Formula & Symmetry & Case & Functional & Remark & Result \\
\hline
a-InGaZnO₄ obtained at a quenching rate of 270 K ps⁻¹ & - & O atom (bonded to 2 In, 1 Ga and 1 Zn; 2.69 Å from the defect) at an O vacancy holding one H (charge +1; as H on metal; the missing O was bonded to 2 In and 1 Ga; nearest metals Ga at 1.5 Å, In at 2.2 Å, In at 2.7 Å, Ga at 3.5 Å and Ga at 3.6 Å) & DFT-r2SCAN & not checked against measurements; a learned potential made the glass; without the cell's charged background, about 0.2 eV higher per unit of positive charge; with the core hole its sign may differ & ΔEB(O 1s, initial state) with respect to the pristine-film O average 0.24 eV; initial-state O 1s core-level binding energy shift relative to the same atom in the defect-free structure -0.19 eV \\
one Re atom on free-standing pristine monolayer 1H-MoSe2 & - & - & rev-vdW-DF2 on r2SCAN+rVV10 geometries & not checked against measurements & penetration barrier through the sheet from the most stable site 1.28 eV \\
RuO₄ on H-terminated Si₀.₅Ge₀.₅(100)-(2×1), with one H per dimer atom & - & molecularly adsorbed at 0.82 per nm² & r2SCAN+rVV10 & the gap nearly closes, so it's sensitive to the cell and method; one random arrangement of the alloy; at best metastable, as a reacted form is lower in r2SCAN+rVV10; a bond of the surface opens & length of the shortest adsorbate-to-surface O-Si bond 1.69 angstrom; largest Δr(Ru–O) upon adsorption 0.226 angstrom \\
reaction Mo(CH2CHCH2)Cp(CO)2* → MoCp(CO)2* + CH2CHCH2* on Mo(110) precovered with 1.7 CH2CHCH2 per nm² & - & simulation cell of 1.75 nm² in the surface plane & harmonic transition-state theory on RPBE//rev-vdW-DF2 & an adsorbed state may be short-lived; may be too fast, as any rise to the separated fragments isn't counted & log10 of the forward rate constant in s⁻¹ at 200 °C 13.0; log10 of the forward rate constant in s⁻¹ at 300 °C 13.1; log10 of the forward rate constant in s⁻¹ at 400 °C 13.1 \\
reaction Ir(acac)(CO)2* → Ir(CH3C(O)CC(CH3)O)(CO)2* + H* on Ir(111) precovered with 5.0 O per nm² & - & 1.61 nm² cell, acac: acetylacetonate & rev-vdW-DF2 & this method missed its lab check on clean surfaces' barriers & ETS − EIS, with the adsorbed reactant as initial state 1.32 eV; reverse activation energy relative to the separately adsorbed products 1.46 eV; saddle-point energy with respect to the gaseous reactant -1.18 eV \\
gas-phase reaction CrO₂Cl₂ + HCOOH → CrO₂(HCOO)Cl + HCl & - & - & transition-state theory with Eckart tunneling on ωB97M-V//ωB97X-D3(BJ) & this method missed its lab check on rates & log10 of the reaction efficiency k/k_coll at 100 °C in the high-pressure limit -14.3; log10 of the reaction efficiency k/k_coll at 200 °C in the high-pressure limit -12.4; log10 of the reaction efficiency k/k_coll at 300 °C in the high-pressure limit -11.2; log10 of the reaction efficiency k/k_coll at 400 °C in the high-pressure limit -10.3 \\
β-N₄Si₃ & - & complex formed by an Al-for-Si substitution and O in an interstitial position, charge 0, spin 1/2, about C1 symmetry, nucleus: Al with 4 N at 1.80 to 1.99 Å and 1 O at 1.99 Å, part of the defect, 1.99 Å from the atom with the most spin & DFT-HSE06 & the isotropic part lacks core polarization & smallest-magnitude principal component of A(²⁷Al) -18.8 MHz; intermediate-magnitude principal value of the ²⁷Al hyperfine tensor -20.1 MHz; largest-magnitude principal value of the ²⁷Al hyperfine tensor -21.0 MHz \\
clean (110) facet of W & - & reaction [C2H3O2]* + Mo(C6H6)2 → [C2H3O2]Mo(C6H6)* + C6H6 at a full inhibitor layer of acetic acid (bound by AcOH → C2H3O2* + ½ H2; 7.4 per nm²), cell footprint 1.48 nm², gas pressure set to 10 Pa & transition-state theory on r2SCAN+rVV10 & not checked against measurements; a lower path may exist; from a constrained structure, not a true saddle; with estimated vibrations & Arrhenius parameter Ea for the rate constant from the adsorbed state at 250 °C 2.29 eV; log10 of the attempt frequency for reaction from the adsorbed state in s⁻¹ at 250 °C 11.9; log10 of the rate constant from the adsorbed state in s⁻¹ at 250 °C -10.1; log10 of the rate constant of the reverse reaction in s⁻¹ at 250 °C 0.6 \\
Al₂Au & Fm3̄m & interstitial Al & DFT-PBEsol & the same calculation in r2SCAN missed its lab check on diffusion in compounds & Em 1.07 eV; activation energy for diffusion (formation + migration), stoichiometric crystal at 300 °C 2.38 eV \\
product complex of the gas-phase ligand exchange Rh(CH2CHCH2)(CO)2 + SiH3N(CH3)2 → Rh(N(CH3)2)(CO)2 + SiH3CH2CHCH2 & - & calculated as a singlet & ωB97M-V//ωB97X-D3(BJ) & not checked against measurements & relative enthalpy ΔH at 298 K (isolated reactants taken as zero) 86.1 kJ mol⁻¹ \\
hydrogen-terminated 4H-SiC(0001) surface with one H bonded to each topmost Si & - & reaction Si-H* + Hf(NMe2)4 → Si-Hf(NMe2)3* + HNMe2 (Hf(NMe2)4 = tetrakis(dimethylamido)hafnium), lateral cell area: 0.98 nm² & r2SCAN+rVV10 & not checked against measurements; on the hexagonally stacked one of this polytype's two terraces & reaction energy to the fully separated products, referenced to the separated reactants 0.38 eV \\
TaC & Fm-3m & O trapped at a vacancy of Ta, O next to 5 Ta, host C displaced off the lattice sites & r2SCAN+rVV10 on rescaled r2SCAN geometries & not checked against measurements & binding energy of interstitial oxygen to the vacancy excluding ZPE (positive for attraction) 2.91 eV; zero-point-corrected vacancy binding energy E_bind of interstitial O (ZPE from r2SCAN, positive when binding is favorable) 2.97 eV \\
the reaction CH3N(C)CH2* → CH3N(C)CH* + H* on Ru(0001) & - & - & RPBE//rev-vdW-DF2 & not checked against measurements & reaction energy with each species adsorbed separately 0.07 eV \\
amorphous In₃GaZn₂O₈ with an amorphous HfO₂ overlayer & - & Zn atom (bonded to 3 O at 1.90 to 1.98 Å and 1 F at 1.99 Å; bonded to the added F; 1.4 Å into the amorphous In3GaZn2O8 from the interface) at an O vacancy with added F (charge +1; 0.6 Å into the amorphous In3GaZn2O8 from the interface) in a stack & DFT-HSE06 & one small model of the interface; includes a wider rearrangement of the stack & IAO atomic charge of zinc in the electronic ground state 1.53 e \\
gaseous BiF3 & - & name: bismuth trifluoride & binary-encounter-Bethe (BEB) theory on Hartree-Fock orbitals with an ωB97M-V threshold & not checked against measurements & peak electron-impact total ionization cross section (TICS) 6.19 Å²; electron energy at which the ionization cross section peaks 106 eV \\
an adatom of H on free-standing monolayer WS2 (2H) under 2% biaxial tension & - & - & dielectric-dependent range-separated hybrid r2SCAN & the same atoms are lower as another defect; such values missed their lab check & (+/0) level relative to the valence band maximum 1.40 eV; donor ionization energy (+/0) 1.02 eV; absolute (+1/0) transition level (vacuum level = 0) -4.92 eV \\